| Formula | Case | Functional | Remark | Oxygen-17 quadrupolar coupling C_Q [MHz] |
|---|---|---|---|---|
| a-InGaZnO4 at a low density of 5.24 g/cm³ | O atom (bonded to 2 In and 2 Zn; 3.04 Å from the defect) at an O vacancy (charge 0; the missing O was bonded to 1 In, 1 Ga and 1 Zn; nearest metals In at 1.4 Å, Ga at 1.4 Å, Zn at 2.6 Å, Zn at 3.4 Å and Zn at 3.5 Å) | LAK on r²SCAN geometries | such values missed their lab check; a learned potential made the glass | 3.46 |